H-covered Si(001)-2×1 with rebonded SB steps, reaction Si2H6(g) + H* → Si2H5* + H2(g) (exchange with a surface group; the molecule's Si atom gives one of its own H atoms to the leaving group, and takes the surface's) at a surface Si atom that is rebonded to a step, 4.73 nm² cell by r2SCAN+rVV10 -> Si-Si distance at the transition state (a bond that the reaction forms) 3.56 Å, Si-H distance at the transition state (a bond that the reaction forms) 2.81 Å, H-H distance at the transition state (a bond that the reaction forms) 1.11 Å, Si-H distance at the transition state (a bond that the reaction breaks, shortest of 3) 1.50 Å, Si-H distance at the transition state (a bond that the reaction breaks, longest of 3) 1.64 Å, lower bound on the transition state's imaginary frequency 930 cm-1
adsorbed cyclic CH2CH2CH2CH2CH2 on the CoAl(110) surface exposing both Al and Co by detailed balance with unit sticking on optB88-vdW//rev-vdW-DF2 (remark: the same calculation in rev-vdW-DF2 missed its lab check on binding energies) -> log10 of the desorption rate constant in s⁻¹ (200 °C) 10.3, log10 of the desorption rate constant in s⁻¹ (300 °C) 11.3, log10 of the desorption rate constant in s⁻¹ (400 °C) 12.0
gas-phase reaction Ti(OMe)4(NH2Me) → Ti(OMe)4 + MeNH2 by a collision-limit estimate on ωB97M-V//PBE0-D3(BJ) (remark: not checked against measurements) -> log10 of an upper bound on the high-pressure rate constant in s⁻¹ (200 °C) 12.6
Ruddlesden–Popper (RP) compound Ca3Zr2O7, (001) film at -2% biaxial strain, space group Cmc21 by PBEsol (remark: not checked against measurements) -> strain energy relative to the stress-free cell 142.4 meV per formula unit, mean in-plane stress (positive if tensile) -5.6 GPa